With PBEsol+SOC, we obtain for Au5MgAs (space group P4/mmm) (remark: doubtful) a N(E) within ~0.2 eV of EF of 0.322 states/eV per atom.